## O5Sr4Tl (I4/m)
r2SCAN+rVV10 results
absolute reflectance anisotropy between polarizations at 633 nm: 6 points

## CuLi2Sn (F-43m)
r²SCAN results
absolute reflectance anisotropy between polarizations at 633 nm: 0 points
average interband ε_2 from 800 to 2500 nm: 7.4
mean absorption cross section per unit volume of a small sphere in water at wavelengths from 700 to 1350 nm: 2.5 μm² per μm³
mean absorption cross section per unit volume of a small sphere in water at wavelengths from 400 to 700 nm: 29.3 μm² per μm³

## MoNbS4 (R3m)
r²SCAN results
absolute reflectance anisotropy between polarizations at 633 nm: 11 points

## La2MoN3 (Immm)
r²SCAN results
absolute reflectance anisotropy between polarizations at 633 nm: 18 points
average interband ε_2 from 800 to 2500 nm: 6.6
mean absorption cross section per unit volume of a small sphere in water at wavelengths from 700 to 1350 nm: 6.2 μm² per μm³
mean absorption cross section per unit volume of a small sphere in water at wavelengths from 400 to 700 nm: 20.4 μm² per μm³

## Ho3InN (Pm-3m)
r²SCAN results
absolute reflectance anisotropy between polarizations at 633 nm: 0 points
color coordinate difference a* − b*: -8.3

## Hf2N3Sc (P-3m1)
r²SCAN results
absolute reflectance anisotropy between polarizations at 633 nm: 4 points
color coordinate difference a* − b*: -49.6

## NbO6Ti2 (P4_2/mnm)
r²SCAN results
absolute reflectance anisotropy between polarizations at 633 nm: 4 points
average interband ε_2 from 800 to 2500 nm: 2.7
mean absorption cross section per unit volume of a small sphere in water at wavelengths from 700 to 1350 nm: 16.8 μm² per μm³
mean absorption cross section per unit volume of a small sphere in water at wavelengths from 400 to 700 nm: 0.9 μm² per μm³

## N4Sc3Ti (Pm-3m)
r²SCAN results
absolute reflectance anisotropy between polarizations at 633 nm: 0 points
average interband ε_2 from 800 to 2500 nm: 1.7
mean absorption cross section per unit volume of a small sphere in water at wavelengths from 700 to 1350 nm: 22.7 μm² per μm³
mean absorption cross section per unit volume of a small sphere in water at wavelengths from 400 to 700 nm: 6.0 μm² per μm³